DFT results

optB88-vdW//rev-vdW-DF2 predicts that SiCl3OC(CH3)(CHC(CH3)(O))* → SiCl2OC(CH3)(CHC(CH3)(O))* + Cl* on Co/Si-terminated CoSi(100) (remark: not checked against measurements; a lower, chelated state may have been missed) has a reaction energy with each species adsorbed separately of -1.15 eV. r2SCAN+rVV10 gives rutile TiO2 codoped with 2 In_Ti and 2 Sb_Ti per 8 f.u. (lowest arrangement found, stress-free, space group C2/m) (remark: not checked against measurements) an O-projected weight of the valence band edge of 1, a Ti contribution to the conduction band minimum of 0.70, an O contribution to the conduction band minimum of 0.12, an In contribution to the conduction band minimum of 0.09 and a Sb contribution to the conduction band minimum of 0.09. transition-state theory on optB88-vdW//r2SCAN+rVV10 gives the reaction Mo(CO)6 → Mo(CO)5* + CO at a full inhibitor layer of 1,3-dimethylimidazol-2-ylidene (bound by IMe + H* → C5H9N2*; 0.7 per nm²) on amorphous SiO2 with 4.1 OH per nm² (1.45 nm² cell, gas at 10 Pa) (remark: not checked against measurements; an unconfirmed saddle; one patch of a glass that a learned potential made; the slab has a lower form; with estimated vibrations) a kB T² d ln k/dT for the reaction from the adsorbed state at 250 °C of 1.02 eV, a lg(k/s⁻¹) for the reaction starting from the adsorbed state, 250 °C of 2.6, a log10 of the reverse rate constant in s⁻¹ at 250 °C of 4.7 and a log10 of the reaction probability at 250 °C of -7.8. r2SCAN meta-GGA gives an O atom (neighbours Zn at 1.93 Å (which has 3 O), Zn at 1.94 Å (4 O), Zn at 1.98 Å (4 O), Zn at 2.00 Å (5 O); H at 2.22 Å; 2.22 Å from the defect) at an O vacancy holding two H (charge +1; as two H on metals; the missing O was bonded to 1 In and 3 Zn; nearest metals Zn at 1.8 Å, Zn at 1.9 Å, Zn at 2.1 Å, In at 2.6 Å and Ga at 3.2 Å) in amorphous In-Ga-Zn oxide (In:Ga:Zn = 1:1:4) (remark: a learned potential made the glass; this form is never the stable one in HSE06) an A_iso(¹⁷O) of -39.0 MHz, a smallest-magnitude principal value of the ¹⁷O hyperfine tensor of -12.0 MHz, a principal value of A(¹⁷O) with the second-largest magnitude of -12.0 MHz and a principal ¹⁷O hyperfine coupling constant of largest magnitude of -94.0 MHz. DD-PBE0 predicts that N-doped amorphous In-Zn-O (one N_O, In:Zn = 1:5) (at an O site originally bonded to Zn at 1.94 Å, Zn at 1.94 Å, Zn at 2.03 Å, Zn at 2.14 Å) (remark: a learned potential made the glass; not checked against measurements, and a related check on crystals missed; one site in one model) has an O vacancy filling energy relative to ½N2 (q = 0 empty, q = -1 filled, EF at the CBM, negative if exothermic) of 0.95 eV and an O vacancy filling energy relative to ½N2 (q = +2 empty, q = -1 filled, EF at the CBM, negative if exothermic) of 1.09 eV. HSE06 hybrid DFT predicts that Al-for-Si substitution in the Ru(0001)/a-SiO2/Ru(0001) stack (excess O: 1.1 nm⁻²) (10.3 Å from the electrode's outer plane at interface 1, in the amorphous SiO2, at a site bonded to 4 O, 10.5×10¹³ per cm²) (remark: one site in one model; a lone defect's would differ; includes a false magnetism of the electrode; far spins add noise; a hybrid's energy for a metal is a doubtful reference; not checked against measurements) has a formation energy at the electrode's Fermi level (against fcc Al and Si) of 1.33 eV. r2SCAN on r2SCAN+rVV10 geometries predicts that a surface W atom (bonded to 10 W, and to Cl and Ta of the adsorbate; 0.1 Å above the adsorbate-free surface's top heavy atom; one of 3 alike) beside reacted TaCl5 (split into Cl4Ta (on W) and Cl (on W)) on bare W(110) (coverage 0.88 per nm²) (remark: other products may be lower) has a W Bader charge (ground state) of 0.23 e, a Q_Bader of W (final state, incl. core-hole charge) of -0.37 e and an initial-state ΔBE(W 4f7/2) range across like atoms (max − min) of 0.13 eV. r2SCAN+rVV10 predicts that a 5-atom Al cluster on monolayer h-BN (unreacted with the surface) (remark: this method missed its lab check) has an energy of the heaped or upright form less the flat-lying form of 0.08 eV. r2SCAN+rVV10 predicts that the etch step (*Ge)2Si(OH)2 + H2O(g) + H2O(g) → (*Ge)Si(OH)3 + *GeH + H2O(g) (H2O breaking the Si-Ge back bond, with a second H2O as the proton's relay; once the site has reacted with 1 H2O) on Si0.5Ge0.5(100)-(2×1), with one H on each dimer atom (at the Si that starts bonded to O at 1.64, O at 1.65, Ge at 2.38 and Ge at 2.39 Å, whose 2.38 Å bond breaks, 1.22 nm² cell) (remark: one random arrangement of the alloy) has a change in outward dipole moment per cell after the reaction step and removal of any gaseous product, relative to the surface before the step of -0.12 e Å. transition-state theory on r2SCAN+rVV10 predicts that dicarbonyl(methylcyclopentadienyl)(nitrosyl)molybdenum adsorbed on clean (0001) surface of ruthenium (1.01 nm² cell) has an activation energy of non-dissociative desorption at 250 °C (Arrhenius) of 4.99 eV, a log10 of the pre-exponential for desorption of the adsorbed molecule without reaction, in s⁻¹, at 250 °C of 21.3, a log10(k_des/s⁻¹) for molecular desorption at 150 °C of -38.1, a log10(k_des/s⁻¹) for molecular desorption at 250 °C of -26.7, a log10(k_des/s⁻¹) for molecular desorption at 350 °C of -19.0 and a log10(k_des/s⁻¹) for molecular desorption at 450 °C of -13.5. r2SCAN meta-GGA predicts that an O atom (bonded to 3 In at 2.07 to 2.19 Å) in amorphous 2:1:1 indium-gallium-zinc oxide (defect-free, quenched sample 5) (remark: such values missed their lab check; a learned potential made the glass) has a C_Q (e²qQ/h) of ¹⁷O of 4.93 MHz and an EFG asymmetry parameter η of 0.63. RPBE ΔSCF on r2SCAN+rVV10 geometries predicts that a surface Si atom (bonded to H, 2 Si and 4 Ti; level with the adsorbate-free surface's top heavy atom) beside reacted GeH4 (split into GeH3 (on Si and Ti) and H (on Si and Ti)) on bare (001) surface of C54-TiSi2 (coverage 0.64 per nm²) (remark: its lab check passed, but had no case like this; the thin slab distorts; the surface is metastable, as it has a lower form; other products may be lower) has a Si 2p3/2 core-level binding energy relative to EF (calibrated against one experimental peak) of 99.55 eV and a Si 2p3/2 CLS relative to the substrate component of 0.47 eV. LDA on r2SCAN+rVV10 geometries predicts that an isolated slab with 8 metal-atom layers built from bulk ferroelectric Pca21 ZrO2 in the (011) orientation (polar axis c, with 2 × (OH⁻ added on the positive face and H⁺ added on the negative face) per 38 Å² cell) (remark: not checked against measurements) has a parent-crystal ΔE vs. bulk monoclinic (P21/c) of 40.1 meV per cation. PBEsol + Landauer transport gives Al at the Σ5 (310)[001] symmetric tilt grain boundary in bcc Mo (substituting for Mo, 3.19 solute atoms per nm²) (remark: the same calculation in r2SCAN missed its lab check on pure metals' clean boundaries; may not be converged) a RA_doped − RA_clean of 0.317 fΩ m², a RA of 0.955 fΩ m², an average probability of electron reflection of 54.8 % and a Landauer G/A of 0.5733 ×10¹⁵ S/m². r2SCAN meta-GGA predicts that an O atom (bonded to 4 In; 2.73 Å from the defect) at interstitial H (charge -1; as a hydroxyl; nearest metals Zn at 2.0 Å, In at 2.4 Å, In at 2.7 Å, In at 2.7 Å and In at 3.0 Å) in In-Zn-O in the amorphous phase (In:Zn at. ratio 1:1) (remark: such values missed their lab check; a learned potential made the glass; metals trap two of the electrons, and in HSE06 such forms are almost never as stable as charge +1) has a C_Q (e²qQ/h) of ¹⁷O of -2.27 MHz and an EFG asymmetry parameter η of 0.56. DFT (PBEsol) gives the band of the bend of OH bonded to two Al (the highest in wavenumber of 3 such; 8 modes per cell) at the reacting site before the step O-H* + MoOCl4 → O-MoOCl3* + HCl on hydroxylated α-Al2O3(0001), with 15.3 bridging OH per nm² (1.4 nm² cell) (remark: not checked against measurements; less sure, as it couples to atoms that were held; rough, from few k-points) an integrated IR absorption intensity per cell, summed over both in-plane polarisations of 1200 km/mol.